DFT results

Task: estimate the PBE0-D3(BJ)//ωB97X-D3(BJ) result for the gas-phase dissociative electron attachment e⁻ + GaCl2(OiPr) → GaCl(OiPr) + Cl⁻ (remark: not checked against measurements).
Answer: thermochemical threshold at 0 K 0.61 eV

Task: estimate the ωB97M-V//ωB97X-D3(BJ) result for the electron-induced loss of a singly charged oxygen cation from gas-phase PtOBr leaving neutral PtBr and 2 free electrons (remark: not checked against measurements; a ground state's spin is unsure; spin-contaminated).
Answer: thermochemical threshold at 0 K 17.31 eV

Q: What does r2SCAN-D4//ωB97X-D3(BJ) give for the gas-phase dissociative ionization e⁻ + Ir(Me-amd)2 → Ir(Me-amd)⁺ + Me-amd + 2 e⁻ (Me-amd: N,N'-dimethylacetamidinato) (remark: not checked against measurements)?
A: The thermochemical threshold at 0 K is 10.92 eV.

Q: What does r2SCAN-D4//ωB97X-D3(BJ) give for the Cl-loss channel forming CrO⁻ in DEA to gaseous CrOCl (remark: not checked against measurements; a ground state's spin is unsure)?
A: The thermochemical threshold at 0 K is 3.15 eV.

Q: What does B2GP-PLYP-D3(BJ)//ωB97X-D3(BJ) give for the Br-loss channel forming IrOBr⁻ in DEA to gaseous IrOBr₂ (remark: not checked against measurements; includes a large, rough spin-orbit shift; a ground state's spin is unsure; spin-contaminated)?
A: The thermochemical threshold at 0 K is 0.17 eV.

Q: What does PBE0-D3(BJ)//ωB97X-D3(BJ) give for the gas-phase electron–BCl₂(OSiH₃) collision process yielding the BCl(OSiH₃)⁺ fragment ion, a neutral Cl atom and 2 free electrons (remark: not checked against measurements)?
A: The thermochemical threshold at 0 K is 11.55 eV.

Task: estimate the PBE0-D3(BJ)//ωB97X-D3(BJ) result for the gas-phase dissociative electron attachment e⁻ + MoCl3(NMe2) → MoCl3⁻ + NMe2 (remark: not checked against measurements).
Answer: thermochemical threshold at 0 K 0.41 eV

Task: estimate the B2GP-PLYP-D3(BJ)//ωB97X-D3(BJ) result for the gas-phase dissociative ionization e⁻ + B(NHMe)3 → B(NHMe)2⁺ + NHMe + 2 e⁻ (remark: not checked against measurements).
Answer: thermochemical threshold at 0 K 10.31 eV

Q: What does PBE0-D3(BJ)//ωB97X-D3(BJ) give for the gas-phase dissociative electron attachment e⁻ + PhEt → Ph + C2H5⁻ (parent molecule: ethylbenzene) (remark: not checked against measurements)?
A: The thermochemical threshold at 0 K is 4.59 eV.

Q: What does ωB97M-V//ωB97X-D3(BJ) give for dissociative electron attachment to gas-phase BCl₂I yielding I⁻ and BCl₂ (remark: not checked against measurements)?
A: The thermochemical threshold at 0 K is 0.49 eV.

Q: What does ωB97M-V//ωB97X-D3(BJ) give for the gas-phase ion-pair formation e⁻ + MoCp(allyl)(CO) → MoCp(CO)⁺ + allyl⁻ + e⁻ (remark: not checked against measurements; a ground state's spin is unsure)?
A: The thermochemical threshold at 0 K is 9.29 eV.

Q: What does B2GP-PLYP-D3(BJ)//ωB97X-D3(BJ) give for dissociative electron attachment to gas-phase GeHBr₂ yielding H⁻ and GeBr₂ (remark: not checked against measurements)?
A: The thermochemical threshold at 0 K is 0.78 eV.

Task: estimate the B2GP-PLYP-D3(BJ)//ωB97X-D3(BJ) result for the gas-phase dissociative ionization e⁻ + Si(vinyl)Cl3 → Si(vinyl)Cl2 + Cl⁺ + 2 e⁻ (remark: not checked against measurements).
Answer: thermochemical threshold at 0 K 17.57 eV

Q: What does PBE0-D3(BJ)//ωB97X-D3(BJ) give for the gas-phase ion-pair formation e⁻ + ZrCl2(OMe) → ZrCl(OMe)⁺ + Cl⁻ + e⁻ (remark: not checked against measurements)?
A: The thermochemical threshold at 0 K is 8.24 eV.

Task: estimate the r2SCAN-D4//ωB97X-D3(BJ) result for the gas-phase dissociative electron attachment e⁻ + SnCl3(NEt2) → SnCl3⁻ + NEt2 (remark: not checked against measurements).
Answer: thermochemical threshold at 0 K -1.76 eV

Task: estimate the ωB97M-V//ωB97X-D3(BJ) result for the gas-phase ion-pair formation e⁻ + VO(OH) → V(OH)⁺ + O⁻ + e⁻ (remark: not checked against measurements; unsure, as CCSD(T) disagrees).
Answer: thermochemical threshold at 0 K 11.58 eV

Q: What does B2GP-PLYP-D3(BJ)//ωB97X-D3(BJ) give for the gas-phase electron–YI₂(OH) collision process yielding the YI(OH)⁺ fragment ion, a neutral I atom and 2 free electrons (remark: not checked against measurements)?
A: The thermochemical threshold at 0 K is 10.00 eV.

Q: What does r2SCAN-D4//ωB97X-D3(BJ) give for the reaction SiO(g) + e⁻ → Si⁺(g) + O⁻(g) + e⁻ (remark: not checked against measurements)?
A: The thermochemical threshold at 0 K is 14.84 eV.

Q: What does ωB97M-V//ωB97X-D3(BJ) give for the gas-phase ion-pair formation e⁻ + Ni(MeCp)F → NiF⁻ + MeCp⁺ + e⁻ (remark: not checked against measurements; a ground state's spin is unsure; an electronic state is unsure)?
A: The thermochemical threshold at 0 K is 10.06 eV.

Q: What does ωB97M-V//ωB97X-D3(BJ) give for the gas-phase dissociative electron attachment e⁻ + Pd(allyl)F → PdF + allyl⁻ (remark: not checked against measurements; unsure, as CCSD(T) disagrees)?
A: The thermochemical threshold at 0 K is 2.05 eV.

Q: What does B2GP-PLYP-D3(BJ)//ωB97X-D3(BJ) give for the gas-phase ion-pair formation e⁻ + RuCpCl → RuCl⁺ + Cp⁻ + e⁻ (remark: not checked against measurements)?
A: The thermochemical threshold at 0 K is 11.11 eV.

Task: estimate the PBE0-D3(BJ)//ωB97X-D3(BJ) result for the electron-induced loss of a singly charged hydrogen cation from gas-phase IrH(PF₃)₃ leaving neutral Ir(PF₃)₃ and 2 free electrons (remark: not checked against measurements).
Answer: thermochemical threshold at 0 K 17.04 eV

Q: What does ωB97M-V//ωB97X-D3(BJ) give for the dipolar dissociation (DD) channel e⁻ + Si(NCO)₄ → [NCO]⁻ + [Si(NCO)₃]⁺ + e⁻ (gas phase) (remark: not checked against measurements)?
A: The thermochemical threshold at 0 K is 8.98 eV.

Task: estimate the PBE0-D3(BJ)//ωB97X-D3(BJ) result for the reaction Pt(PF₃)₃(g) + e⁻ → Pt(PF₃)₂(g) + PF₃⁻(g) (remark: not checked against measurements).
Answer: thermochemical threshold at 0 K 1.66 eV

Task: estimate the ωB97M-V//ωB97X-D3(BJ) result for the gas-phase dissociative ionization e⁻ + Zr(iPr)Cl3 → Zr(iPr)Cl2⁺ + Cl + 2 e⁻ (remark: not checked against measurements).
Answer: thermochemical threshold at 0 K 11.60 eV

Task: estimate the B2GP-PLYP-D3(BJ)//ωB97X-D3(BJ) result for neutral pyridine loss from gaseous TaF₅(py) upon electron attachment to give TaF₅⁻ (py: pyridine) (remark: not checked against measurements).
Answer: thermochemical threshold at 0 K 0.45 eV

Task: estimate the B2GP-PLYP-D3(BJ)//ωB97X-D3(BJ) result for the gas-phase ion-pair formation e⁻ + SnCl2(OMe2) → SnCl(OMe2)⁺ + Cl⁻ + e⁻ (remark: not checked against measurements).
Answer: thermochemical threshold at 0 K 6.57 eV

Task: estimate the CCSD(T)//ωB97X-D3(BJ) result for the gas-phase dissociative electron attachment e⁻ + α-terpinene → C9H13⁻ (SMILES C[CH]C1=CC=C(C)CC1) + CH3 (parent molecule: 1-isopropyl-4-methyl-1,3-cyclohexadiene) (remark: not checked against measurements).
Answer: thermochemical threshold at 0 K 2.21 eV

Q: What does ωB97M-V//ωB97X-D3(BJ) give for the gas-phase dissociative ionization e⁻ + Ti(NMe2)2(OH)2 → Ti(NMe2)(OH)2⁺ + NMe2 + 2 e⁻ (remark: not checked against measurements)?
A: The thermochemical threshold at 0 K is 9.57 eV.

Q: What does ωB97M-V//ωB97X-D3(BJ) give for the gas-phase dissociative electron attachment e⁻ + CH2ClBr → CH2Br⁻ + Cl (remark: not checked against measurements)?
A: The thermochemical threshold at 0 K is 2.50 eV.

Q: What does PBE0-D3(BJ)//ωB97X-D3(BJ) give for the electron-induced loss of a singly charged fluorine cation from gas-phase FeF(CO)₂ leaving neutral Fe(CO)₂ and 2 free electrons (remark: not checked against measurements; the double hybrid and the other functionals disagree; a ground state's spin is unsure)?
A: The thermochemical threshold at 0 K is 22.44 eV.

Task: estimate the ωB97M-V//ωB97X-D3(BJ) result for the Cl-loss channel forming RhCl(OH)⁻ in DEA to gaseous RhCl₂(OH) (remark: not checked against measurements; a ground state's spin is unsure).
Answer: thermochemical threshold at 0 K -0.38 eV